SiO2 (amorphous, low density), one CO2 molecule, single-cell bottleneck in a ring containing 9 silicon and 9 oxygen atoms, center-to-nearest-atom distance 2.83 Å in the pristine glass, closest approach 2.89 Å between C and O
functional: r2SCAN+rVV10
remark: not checked against measurements; the glass is a bond-switching model
activation energy of permeability (peak of the lowest-barrier path across the glass, gas-phase reference): -0.27 eV
diffusion barrier (highest point on the lowest-barrier path through the glass, relative to the lowest-energy site): 0.18 eV
zero-point contribution to the permeation barrier: 0.03 eV

porous organosilicate glass (SiCOH) with two methyl groups to three Si (modelled as Si27C18O45H54), one CO molecule, at one cell's bottleneck, centred 2.83 Å from the nearest atom of the undisturbed glass, closest contact C to H 2.77 Å
functional: PBE0-D3(BJ) on r2SCAN+rVV10 geometries
remark: not checked against measurements; the glass is a bond-switching model; the top is approximate, as no saddle converged
activation energy of permeability (peak of the lowest-barrier path across the glass, gas-phase reference): -0.18 eV
diffusion barrier (highest point on the lowest-barrier path through the glass, relative to the lowest-energy site): 0.12 eV

hydrogenated amorphous silicon carbide (a-SiC:H, 42 at.% H, Si40C44H60 cell), one Ar atom, at the bottleneck found in one amorphous cell, encircled by 9 Si and 9 C atoms, centered 1.56 Å from the closest unperturbed network atom, Ar and H making the closest contact at 2.09 Å
functional: PBE0-D3(BJ) on r2SCAN+rVV10 geometries
remark: not checked against measurements; the glass is a bond-switching model
activation energy of permeability (peak of the lowest-barrier path across the glass, gas-phase reference): 2.12 eV
diffusion barrier (highest point on the lowest-barrier path through the glass, relative to the lowest-energy site): 2.39 eV

amorphous SiOCN with 11% H (modelled as Si40O40N18C10H14), one Kr atom, at one cell's bottleneck, in a ring of 7 Si, 2 N and 5 O atoms, centred 1.83 Å from the nearest atom of the undisturbed glass, closest contact Kr to O 2.57 Å
functional: rev-vdW-DF2 on r2SCAN+rVV10 geometries
remark: not checked against measurements; the glass is a bond-switching model
activation energy of permeability (peak of the lowest-barrier path across the glass, gas-phase reference): 3.50 eV
diffusion barrier (highest point on the lowest-barrier path through the glass, relative to the lowest-energy site): 3.86 eV